DFT results

Calculations on the (101) surface plane of scheelite-type O4VY (space group I41/a, tetragonal) (film thickness 9.1 Å) with N12 (remark: doubtful: it includes the strain energy of another functional's geometry) yield an E_surf of 0.87 J/m².

With revTPSS, we obtain for CoNi6Pt (space group Pmm2, orthorhombic) an electronic density of states near the Fermi level (within about 0.4 eV) of 1.413 states/eV per atom, an electron spin polarization in an energy window around E_F of -70.04 % and a largest single-site spin moment (m_max) of 1.914 μ_B.

With r2SCAN, we obtain for a sheet of AgBSe2 a valence band maximum below the vacuum level of 5.83 eV.

Calculations on the (11-20) surface plane of B3V (space group R-3m, rhombohedral) (film thickness 4.4 Å) with PBEsol yield a computed band gap of 0.00 eV.